DFT results

monoclinic HfNiSi4 (P2/c, no. 13), with the lattice vectors of TiNiSi4; PBEsol; computed band gap E_g: 0.00 eV
BiAsSe2Te, free-standing 2D crystal, strained -1% along both in-plane axes; PBE (remark: doubtful); ionization energy: 5.78 eV
monoclinic ordered WS1.5Se0.5 (Cm, no. 8), under biaxial strain of -2% in the (100) plane; GFN1-xTB (tight binding); computed band gap E_g: 1.63 eV
Cu3As (P63/mmc); AM05 (remark: doubtful); average DOS within approximately ±0.2 eV of the Fermi level: 0.132 states/eV per atom
orthorhombic Zn3PAs (Cmme, no. 67), P = 16 GPa; optB88-vdW; average DOS within approximately ±0.2 eV of the Fermi level: 0.154 states/eV per atom
monoclinic Pd2Au3Ag (C2/m, no. 12), under biaxial strain of +1% in the (001) plane; r2SCAN; average DOS within approximately ±0.2 eV of the Fermi level: 0.316 states/eV per atom; ⟨σ_∥⟩ (tension positive): 1.891 GPa
trigonal calcium nitride fluoride (Ca2NF) (P-3m1, no. 164); PBE; wavenumber of the lowest-lying optical phonon at the Brillouin zone centre (negative if imaginary): -63.04 1/cm; average high-frequency dielectric constant: 4.512
rhombohedral ordered RuGe0.25Si0.75 (R3, no. 146), [0001] axis strained uniaxially by -0.75%; HSE06@PBE (remark: doubtful: the step to a band edge, which was taken from another method's bands, may not hold here); computed band gap E_g: 0.27 eV
cubic In2AuSb (F-43m, no. 216), with the lattice vectors of Li2AuSb; PBEsol; average DOS within approximately ±0.2 eV of the Fermi level: 0.434 states/eV per atom; mean magnitude of the group velocity on the Fermi surface: 9.308 10⁵ m/s
rhombohedral lithium gallium disulfide (LiGaS2) (R-3m, no. 166); PET-OMat-S (machine-learned potential); Hill-averaged shear modulus G_H: 45.68 GPa; isotropic Young's modulus in the Voigt–Reuss–Hill (VRH) scheme: 109.0 GPa; C11: 132.2 GPa; C12: 41.87 GPa; C13: 16.17 GPa; C33: 124.1 GPa
wurtzite gallium monophosphide (P63mc, no. 186); PBE (remark: doubtful); average high-frequency dielectric constant: 10.35; mean long-wavelength refractive index: 3.216 [experimental value: GaP (F-43m): electronic permittivity = 9.091, refractive index = 3.32]
HfTiOs2As2 (Amm2), -1% biaxial strain in the (100) plane; LDA; first-shell As bond distance (max.): 2.791 Å; strain along the (100) plane normal: 1.092 %
monoclinic ordered RbGeBr1.5I1.5 (Cm, no. 8); PBEsol; avg. NN distance at the Rb site (12 neighbors): 4.039 Å
trigonal LaSc2N3 (P-3m1, no. 164); PET-OMAD-S (machine-learned potential); wavenumber of the lowest-lying optical phonon at the Brillouin zone centre (negative if imaginary): 48.68 1/cm
orthorhombic ordered AlP0.25Sb0.75 (Pmm2, no. 25), +2% (001) biaxial strain, out-of-plane dimension fixed; PBEsol (remark: doubtful); harmonic mean of the directional hole effective masses: 0.357 m_0
cubic PtSiC (F-43m, no. 216); PET-OMat-S (machine-learned potential); wavenumber of the lowest-lying optical phonon at the Brillouin zone centre (negative if imaginary): 162.6 1/cm
Mo3ReS8 (P-6m2), at 2 GPa; PBE+D3(BJ); lattice parameter along the a axis: 3.124 Å; lattice parameter c: 23.49 Å; mass density: 6.110 g/cc; mean distance to the closest neighbouring atom: 2.392 Å; shortest Re–X distance (X in the first shell): 2.392 Å; first-shell Re bond distance (max.): 2.392 Å
TaWC2 (P-3m1); r2SCAN (remark: without LO-TO splitting); highest Γ-point phonon frequency: 658 1/cm
BaAlGe (P-6m2), +2.25% biaxial strain in the (0001) plane; PBE; wavenumber of the lowest-lying optical phonon at the Brillouin zone centre (negative if imaginary): 45.57 1/cm
orthorhombic Fe2PtPd (Cmmm, no. 65); SevenNet-0 (machine-learned potential) (remark: without LO-TO splitting); highest Γ-point phonon frequency: 166 1/cm
antifluorite dilithium selenide (Fm-3m, no. 225); vdW-DF-C09; harmonic mean of the directional hole effective masses: 0.597 m_0
rhombohedral VNi4Si10 (R-3m, no. 166); PBEsol; heat of formation: -0.38 eV atom⁻¹
Sn5Ge4C (R3m); SevenNet-l3i5 (machine-learned potential) (remark: without LO-TO splitting); highest Γ-point phonon frequency: 436 1/cm
rhombohedral ScIn2GaO6 (R3, no. 146), under biaxial strain of -1.2% in the (0001) plane; SevenNet-l3i5 (machine-learned potential) (remark: without LO-TO splitting); highest Γ-point phonon frequency: 613 1/cm